We ran DD-r2SCANH+SOC on Be1 Se4 Zn3 in I-42m, No. 121 and found that its calculated direct gap E_g,dir is 3.311 eV.
We ran HSE06 on ordered Ga0.5Al0.5As0.5Sb0.5 in Pmm2, No. 25 and found that its calculated direct gap E_g,dir is 1.006 eV.
When Br1 Hf1 I5 Rb2 in I4mm, No. 107 (in the unit cell of Cs2HfBrI5) is calculated with DD-r2SCANH+SOC, the calculated direct gap E_g,dir is 4.018 eV.
When ordered Cd0.5Hg0.5S in R3m, No. 160 is calculated with HISS, the calculated direct gap E_g,dir is 1.460 eV.
We ran B3PW91 on wurtzite CdS (+1% isotropic strain within the (11-20) plane) and found that its calculated direct gap E_g,dir is 2.232 eV. As measured, unstrained CdS (wurtzite, P63mc) has a band gap of 2.5 eV.
We ran rMGGAC on O6 Sb2 Sn1 Sr1 in R3, No. 146 (+1.5% [0001] uniaxial strain) and found that its calculated direct gap E_g,dir is 3.661 eV.
We ran HISS on Ba2 O6 Pb1 Ti1 in Fm-3m, No. 225 and found that its calculated direct gap E_g,dir is 3.743 eV.
We ran HSE06 on Ag3 K1 Se4 Ti1 in P-43m, No. 215 and found that its calculated direct gap E_g,dir is 2.710 eV and its hole eff. mass (directional harmonic avg.) is 0.645 m_e.
We ran HSE06 on B1 In1 N2 in P-4m2, No. 115 (+3% [001] uniaxial strain) and found that its calculated direct gap E_g,dir is 1.726 eV.
When Mg4HgS2Se3 in R3m (+1.2% shear strain between [11-20] and [0001]) is calculated with HSE06, the calculated direct gap E_g,dir is 1.690 eV, the E_strain is 0.183 meV per atom and the stress in shear is 0.192 GPa.
We ran HSE06 on Mg1 S3 Zn2 in R3m, No. 160 and found that its calculated direct gap E_g,dir is 3.677 eV.
When GaO in Immm (at 4 GPa) is calculated with HSE06, the calculated direct gap E_g,dir is 3.403 eV.